Simulation summary

formula  theory  shortest nearest-neighbor distance across the interface [Å]  interfacial dipole energy [eV]
hexagonal NbN(10-10) on α-Zn2SiO4(11-20)  r2SCAN+rVV10  2.02  -0.01
hexagonal SrAg5(10-10) on monoclinic ZrO2(110)  r2SCAN+rVV10  2.34  0.39
Pm-3m Ba3SnO(110) on Pnnm InS(100)  r2SCAN+rVV10  2.58  -4.31
rhombohedral Sb(0001) on orthorhombic Ba2ZnSb2(010)  r2SCAN+rVV10  3.51  1.20